Calculated properties

r2SCAN+rVV10 gives SiMe3(OH) adsorbed on Si(100)-(2×1), with one OH and one H on each dimer, and every OH on the same side of the row (non-dissociative adsorption, θ = 0.85 nm⁻²) a shortest hydrogen bond donated by surface O-H groups, H···O distance of 1.69 Å, a largest-magnitude change in O-H bond length on adsorption (signed) of 0.018 Å and a largest-magnitude change in Si-O bond length on adsorption (signed) of 0.013 Å. r2SCAN+rVV10 gives the reaction O-Si(OEt)3* + H → O-Si(OEt)2(OCHMe)* + H2 (hydrogen abstraction by a radical; following O-H* + Si(OEt)4 → O-Si(OEt)3* + EtOH; the grafted Si is bonded to one O of the surface) on α-cristobalite SiO2(101) with 4.9 single silanols per nm² (1.63 nm² cell) (remark: no other adsorption site was searched) a zero-point energy correction to the adsorption energy before reaction of -0.01 eV. HISS gives a palladium atom occupying a silicon lattice site (Pd_Si) in beta-Si3N4 (total magnetic moment 3 μB for q = -1 and 2 μB for q = -2) (remark: the spin is unsure; this method missed its lab check) a trap level E_t − E_v (-/2-) of 2.97 eV and a trap depth E_c − E_t (-/2-) of 3.65 eV. r2SCAN predicts that an O atom (bonded to 1 In, 1 Ga and 1 Zn; 3.52 Å from the defect) at an O vacancy holding one H (charge +1; as H on metal; the missing O was bonded to 1 In, 1 Ga and 2 Zn; nearest metals Ga at 1.9 Å, Zn at 2.4 Å, Zn at 2.5 Å, In at 2.8 Å and Ga at 3.3 Å) in amorphous InGaZnO4 (cooled at 270 K/ps) (remark: such values missed their lab check; a learned potential made the glass) has a ¹⁷O quadrupole coupling C_Q (eQV_zz/h) of -4.77 MHz and a quadrupole asymmetry parameter η of 0.86. optB88-vdW//rev-vdW-DF2 predicts that Ni(CH2CHCH2) adsorbed on the Al(CH3)-precovered (6.4 nm⁻²), Al/Ni-terminated NiAl(110) surface (supercell area of 0.94 nm²) (remark: the same calculation in rev-vdW-DF2 missed its lab check on clean surfaces; the layer rearranges into a higher form than its reference, and a lower one may exist) has an E_form (ref. Ni(s), CH4(g), H2(g)) of 3.22 eV and a shift in adsorption energy vs. the clean surface (positive if weaker) of 0.29 eV. PBEsol predicts that cleavage fracture on (110) planes in Fe (Im-3m) (cleaved between atomic layers spaced 1.97 Å apart) has a rigid-body separation energy E_sep at a crack opening of 0.15 Å of 0.178 J m⁻², a rigid-body separation energy E_sep at a crack opening of 0.3 Å of 0.599 J m⁻², a rigid-body separation energy E_sep at a crack opening of 0.45 Å of 1.153 J m⁻², a rigid-body separation energy E_sep at a crack opening of 0.6 Å of 1.753 J m⁻², a rigid-body separation energy E_sep at a crack opening of 0.8 Å of 2.534 J m⁻² and a rigid-body separation energy E_sep at a crack opening of 1.05 Å of 3.381 J m⁻². r2SCAN predicts that a tungsten atom occupying a hafnium lattice site (W_Hf) in HfZrO4 (Pc) (total magnetic moment 2 μB for q = -2 and 1 μB for q = -3) (remark: one charge is never the lowest (negative U); such energies were too low in their lab check) has a vertical electron photoionization energy of the defect in charge state -3 of 1.48 eV. PBE0-D3(BJ) predicts that the gas-phase reaction Mg(OMe)2 + NH3 → Mg(NH2)(OMe) + MeOH (remark: not checked against measurements) has an enthalpy of reaction at 298 K of 56.7 kJ mol⁻¹ and an entropy of reaction at 298 K and 1 bar of 16 J/(mol K). r2SCAN on r2SCAN+rVV10 geometries predicts that a Co atom (bonded to 10 C) of intact adsorbed CoCp2 on Ru(0001), with a quarter layer of O in hcp hollows (2×2) (coverage 0.99 per nm²) has a Co Bader charge (ground state) of 0.71 e, a final-state Bader charge of Co, including the core-hole charge of 0.56 e and a number of electrons gained by the adsorbate on core-hole formation from Bader analysis, which overestimates the charge transfer of 1.12. HSE06 on r2SCAN geometries gives an O atom (bonded to 4 In at 2.13 to 2.34 Å) in amorphous In-Ga-Zn oxide (In:Ga:Zn = 2:2:1) (defect-free, quenched sample 7) (remark: such values missed their lab check; a learned potential made the glass) a ¹⁷O quadrupole coupling C_Q (eQV_zz/h) of -2.82 MHz. HSE06 predicts that a phosphorus interstitial (P_i) in B4C (Cm) (remark: a lower state may be missing; the host's gap may be too narrow; this method missed its lab check) has a trap level E_t − E_v (3+/2+) of 0.65 eV, a trap depth E_c − E_t (3+/2+) of 3.14 eV, a trap level E_t − E_v (0/-) of 1.93 eV, a trap depth E_c − E_t (0/-) of 1.87 eV, a trap level E_t − E_v (-/3-) of 3.48 eV and a trap depth E_c − E_t (-/3-) of 0.31 eV. LAK on r2SCAN geometries predicts that an O atom (bonded to 2 In and 1 Ga; 2.84 Å from the defect) at an O vacancy holding one H (charge -1; as H on metal; the missing O was bonded to 2 In and 1 Ga; nearest metals Ga at 1.5 Å, In at 1.7 Å, In at 2.3 Å, Ga at 3.8 Å and In at 3.9 Å) in amorphous indium gallium zinc oxide with an atomic ratio of In:Ga:Zn = 2:1:1 (remark: such values missed their lab check; a learned potential made the glass; metals trap two of the electrons, and in HSE06 such forms are almost never as stable as charge +1) has a ¹⁷O quadrupole coupling C_Q (eQV_zz/h) of 5.22 MHz. rev-vdW-DF2 predicts that the elementary step CH3C(CH2)CH3* + * → CH3CCH3* + CH2* on tetragonal WSi2(112) with Si termination (remark: this method missed its lab check) has an E_TS − E_IS, with the adsorbed reactant as initial state of 1.58 eV and a transition-state energy relative to the gas-phase reactant of 0.33 eV. r2SCAN gives a complex of an oxygen atom occupying a carbon lattice site and an oxygen interstitial (O_C–O_i) in 4H-SiC (P63mc) (4H polytype, charge 0, C1 but nearly Cs symmetry, atom: the other of the defect's two O, with 2 Si as neighbours) an on-site force constant along the stiffest axis (all other atoms fixed) of 59.0 eV/Å², an on-site IFC (intermediate axis, other atoms fixed) of 15.9 eV/Å² and an on-site IFC (softest axis, other atoms fixed) of 5.87 eV/Å². ωB97M-V//ωB97X-D3(BJ) gives the gas-phase dissociative electron attachment e⁻ + AlMe2(NiPr2) → AlMe2 + NiPr2⁻ (remark: not checked against measurements) a thermodynamic threshold energy at 0 K of 3.34 eV. transition-state theory on PBE0-D3(BJ) on r2SCAN+rVV10 geometries predicts that one Ar atom in vitreous HfO2 (remark: not checked against measurements; a learned potential made the glass; uncertain by an order of magnitude or more; a real film may be far more permeable; in some cells a lower path may be missing) has a common logarithm of the infinite-dilution permeability in mol m⁻¹ s⁻¹ Pa⁻¹ at T = 25 °C (median of 5 supercells) of -104.9, a common logarithm of the infinite-dilution permeability in mol m⁻¹ s⁻¹ Pa⁻¹ at T = 200 °C (median of 5 supercells) of -71.4 and a common logarithm of the infinite-dilution permeability in mol m⁻¹ s⁻¹ Pa⁻¹ at T = 400 °C (median of 5 supercells) of -54.3. rev-vdW-DF2 predicts that CN adlayer on the Si-terminated Mo3Si (110) facet (supercell area of 1.35 nm²) (remark: the surface itself rearranges; at best metastable in rev-vdW-DF2; may be far too high, as forms that rebuild the surface were set aside) has a surface work function at 13.3 adsorbates/nm² of 8.06 eV and an average net Bader charge on each adsorbate at 13.3 nm^-2 of -1.09 e. RPBE//rev-vdW-DF2 gives cyclo[CH(CH2CH3)CH2CH2CH2CH2]_ads → cyclo[C(CH2CH3)CH2CH2CH2CH2]_ads + H_ads at the nickel (111) surface (remark: not checked against measurements) a ΔE_rxn (species adsorbed separately) of 0.88 eV. r2SCAN+rVV10 gives cerium-doped Hf0.5Zr0.5O2 in the polar Pca2_1 phase, Ce on 12.5% of cation sites ((001) film, equibiaxial strain -2%, one SQS realization, cell contents Hf14Zr14Ce4O64) (remark: not checked against measurements) an orientationally averaged static dielectric constant, clamped cell of 24.0, a clamped out-of-plane dielectric constant of the film (static) of 26.9, an average high-frequency dielectric constant ε_∞ of 5.17, a static dielectric tensor component ε_11 at fixed strain, with 1 along the long axis a of 20.7, an ε_22^S (static) of 24.4 and a clamped static relative permittivity along the polar axis c of 26.9. r2SCAN+rVV10 gives the band of the antisymmetric deformation of CH3 bonded to N (the lower in wavenumber of 2 such; 3 modes per cell) at the reacting site after the step Ge-H* + Hf(NEtMe)4 → Ge-Hf(NEtMe)3* + HNEtMe on hydrogen-terminated germanium (100)-(2×1) with one hydrogen atom at each end of every dimer (1.3 nm² surface cell) (remark: the product may have lower forms) a lowest harmonic frequency in the band of 1409 1/cm and a harmonic wavenumber of the highest mode in the band of 1445 1/cm. r2SCAN+rVV10 on rescaled rev-vdW-DF2 geometries gives O in place of one Ti atom in the top plane of the Si/Ti-terminated C54-TiSi2(131) surface (axes a < b < c, O relaxes off the site) (remark: the same calculation in rev-vdW-DF2 missed its lab check on pure metals; metastable, as the impurity lies lower away from the site) a substitution energy of O for Ti (O referenced to gas-phase H2O minus H2, Ti to solid Ti) of 0.60 eV and a segregation energy ΔE_seg referenced to a like site 4.6 Å beneath the surface (negative values favour this site) of -2.93 eV. a collision-limit estimate on PBE0-D3(BJ) predicts that the gas-phase reaction SiH3(SiCl3) → SiH3 + SiCl3 (remark: not checked against measurements) has an upper-limit estimate of log10(k_∞ / s⁻¹) at T = 200 °C of -16.0, an upper-limit estimate of log10(k_∞ / s⁻¹) at T = 300 °C of -10.0 and an upper-limit estimate of log10(k_∞ / s⁻¹) at T = 400 °C of -5.8. RPBE//rev-vdW-DF2 gives MoCp(CO)2(NO) adsorbed on Mo(110) precovered with 9.1 NH per nm² (1.75 nm² cell) (remark: the same calculation in rev-vdW-DF2 missed its lab check on clean surfaces; an adsorbed state may be short-lived; it may split as it lands) a shift in adsorption energy vs. the clean surface (positive if weaker) of 1.34 eV. r2SCAN ΔSCF on r2SCAN+rVV10 geometries predicts that a surface Al atom (bonded to 3 O, and to N of the adsorbate; 0.3 Å above the adsorbate-free surface's top heavy atom; one of 3 alike) beside intact adsorbed Hf(NEtMe)4 on pristine α-Al2O3(0001) (adsorbed at a surface density of 0.73 × 10¹⁴ per cm²) (remark: its lab check passed, but had no case like this; its calibration, in a metal, may not carry over) has an Al 2p3/2 core-electron binding energy (CEBE) from the adsorbate-free substrate's vacuum level on a scale anchored to one measured line of 77.99 eV. HSE06 gives interstitial H in a non-crystalline In-Ga-Zn mixed oxide (In:Ga:Zn = 3:2:1 by moles of metal) (average over sites) (remark: a learned potential made the glass; not checked against measurements) a minimum single-hop proton migration barrier to another O, q = +1 of 0.66 eV. optB88-vdW//r2SCAN+rVV10 predicts that the reaction MoO2Cl2 → MoO2Cl* + Cl* at a full inhibitor layer of pyridine (bound by pyridine → C5H4N* + ½ H2; 4.5 per nm²), less one molecule per cell, on clean TiN (100) facet (surface cell area 1.78 nm²) (remark: not checked against measurements) has an adsorbed-product state energy with respect to the isolated reactants of -1.79 eV. r2SCAN-D4//PBE0-D3(BJ) predicts that the gas-phase reaction Zr(NMe2)3(OMe) → ZrH(NMe2)3 + HCHO (remark: not checked against measurements; the saddle lies below the separated products) has a ΔH‡_298K for a single step of 235.3 kJ mol⁻¹. r2SCAN gives a Ga atom (bonded to 5 O at 1.85 to 2.12 Å) in amorphous-phase Ga2O3 (defect-free, melt-quenched sample 1) (remark: such values missed their lab check; a learned potential made the glass) a ⁷¹Ga C_Q of -21.7 MHz and a quadrupole asymmetry parameter η of 0.49. PBE0-D3(BJ)//ωB97X-D3(BJ) gives gaseous SiMe3(OMe) (name: methoxytrimethylsilane) (remark: not checked against measurements) an ionization energy without geometry relaxation of 9.49 eV and an AIE of 9.02 eV. PBE0-D3(BJ) predicts that the gas-phase reaction Al(iPr-amd)(CH3)2 → Al(CH3CH(CH3)NC(CH2)NCH(CH3)CH3)(CH3) + CH4 (iPr-amd: N,N'-diisopropylacetamidinate) has an imaginary frequency of the transition state (magnitude) of 1312 1/cm, a length of the breaking C-H bond in the transition state of 1.543 Å, a length of the breaking Al-C bond in the transition state of 2.243 Å and a forming C-H bond distance at the TS of 1.391 Å. r2SCAN+rVV10 predicts that AlMe2Cl adsorbed on bare Rh(111) (coverage 1.01 per nm², intact) (remark: partly dissociated, with a bond stretched by over 18%; at best metastable, as a reacted form is lower in r2SCAN+rVV10) has an adsorbate charge state from Bader charge analysis (net charge, electron gain negative) of 0.55 e and an adsorption-induced work function change of -0.31 eV. r2SCAN gives grain-boundary self-diffusion of Cu along the Σ5 (210)[001] STGB in fcc Cu (remark: this method missed its lab check) a VFE of Cu of 0.45 eV and a self-interstitial formation energy in Cu of 0.30 eV.